We ran r2SCAN on tetragonal Ti2HfSi2(101) in P4/mbm (6.0 Å slab) and found that its average nearest-neighbour interatomic distance is 2.556 angstrom, its slab thickness d between the centres of the outermost atoms is 5.097 angstrom and its minimum interatomic distance is 2.471 angstrom.
When tetragonal silver tantalate(100) (5.5 Å slab) is calculated with HSE06, the average nearest-neighbour interatomic distance is 1.973 angstrom, the slab thickness d between the centres of the outermost atoms is 4.780 angstrom and the minimum interatomic distance is 1.821 angstrom.